[BEEF-vdW] tetragonal Ta2VC3 (P4/nmm): enthalpy of formation = -0.54 eV/atom
[RPA@r2SCAN] orthorhombic HfRhNiCu (Pmmm): enthalpy of formation = -0.56 eV/atom
[r2SCAN] tetragonal CuAlSnS4 (I-4): enthalpy of formation = -0.76 eV/atom
[PBEsol] hexagonal ordered TiSb0.5P0.5 (P6_3/mmc): enthalpy of formation = -1.00 eV/atom
[LDA] tetragonal B2CTe (I-42d): enthalpy of formation = 0.46 eV/atom
[PBEsol] orthorhombic Au2B (Pnnm): enthalpy of formation = 0.49 eV/atom
[PET-MAD-S 1.6 (machine-learned potential)] tetragonal Ga2PBi (I-42d): enthalpy of formation = -0.20 eV/atom
[SevenNet-0 (machine-learned potential)] orthorhombic La2CuSi (Amm2): enthalpy of formation = -0.50 eV/atom
[r2SCAN] monoclinic Na3AlGa2O6 (C2/m): enthalpy of formation = -2.29 eV/atom
[HSE06] orthorhombic BeZn3Se3Te (Pmm2): enthalpy of formation = -0.77 eV/atom
[r2SCAN] tetragonal Sc2AsO2 (I4/mmm): enthalpy of formation = -2.83 eV/atom
[LDA] trigonal Sn2Sb2STe4 (P-3m1) (remark: doubtful: it includes the strain energy of another functional's geometry): enthalpy of formation = -0.22 eV/atom